DFT results

compound; symmetry; system; experiment; method; remark; effective mass of electrons [m_0]
GaIn4AsP4; R3m; -; -; PBEsol; -; 0.04
NbIrSi; F4̄3m; -; -; MN15-L; -; 0.21
pyrite-type GeN₂; -; -3% [111] uniaxial strain; -; mBJ; -; 0.59
Cd₃Hg₂S₅; Imm2; -; -; r2SCAN; -; 0.09
InAlS₂; Cm; -; -; r2SCAN; -; 0.26
Li₉BiSb₂; Immm; ε_biax = +0.75% in the (001) plane; -; LDA; doubtful; 0.37
B₄SbAsP₂; Pm; sheared by +4.5% between the [010] and [001] axes; -; HSE06; -; 0.30
SiBi₄Te₇; P3̄m1; -; -; EV93; -; 0.17
GeIBr2; C2/m; at 3 GPa; -; r2SCAN+D3(BJ); -; 0.64
LiNCO; R3m; -; -; HSE06; -; 0.68
C₂H₉N₁₁O₈; C2/c; -; -; rVV10; doubtful; 5.41
silver thiophosphate (Ag₃PS₄); Pmn2₁; -2.4% [010] uniaxial strain; -; PBEsol; -; 0.20
SiH₂Br₂; C2/c; under 6 GPa; -; HISS; -; 0.43
C4H6Te2; Fdd2; -; -; r2SCAN+D3(BJ); doubtful; 1.76
TlPbGeO₃F; P6̄m2; -; -; r2SCAN; -; 1.23
C18H14O2Se2; P-1; +3% biaxial strain in the (001) plane; -; rVV10; doubtful; 0.94
CsPbGeO3F; P-6m2; -; -; r2SCAN-L; doubtful; 0.93
ScInAlN₃; P3m1; +2.4% [0001] uniaxial strain; -; LAK; -; 0.33
KGaGeO₄; I4̄; -; -; r2SCAN; -; 0.52
RbK₂Cu₃As₂; R3̄m; -; -; PBEsol; -; 0.33
sodium yttrium oxide (NaYO₂); R3̄m; -; -; PBEsol; -; 0.41
tetragonal SrHfO3; I4/mcm; +1.5% uniaxial strain along [110], other dimensions held; -; HSE06; -; 0.58
Ba2AlGaSn2H2; P3m1; +2.25% uniaxial strain along [0001], other dimensions held; -; GLLB-SC; -; 0.06
chalcopyrite copper gallium telluride; I4̄2d; +1.5% [100] uniaxial strain; -; GLLB-SC; -; 0.07
wurtzite magnesium selenide; P6₃mc; ε = -2.25% along [112̄0], all other strain components zero; -; TASK; -; 0.26
Mg4Te2I3Br; Cm; -; -; HISS; doubtful; 0.34
AgSbS₁₆F₆; C2/c; under 2 GPa; -; r2SCAN+D3(BJ); doubtful: two programs disagree under rVV10; 1.59
SnAsS₃; C2/m; -; -; TASK; -; 0.32
SrO; Pm-3m; at 10 GPa; SrO (Fm-3m) at ambient pressure: electron mass = 0.77 m_e (polaron, Hall mobility); PBEsol+D3; -; 0.44
NaBaTeF; P4/nmm; -; -; r2SCAN; doubtful; 0.95
Cu3AuS2; R32; +3% uniaxial strain along [0001]; -; r2SCAN; -; 0.69
Hf₃S₅Se; Cm; sheared by +2.25% between the [010] and [100] axes; -; HLE17; doubtful; 0.68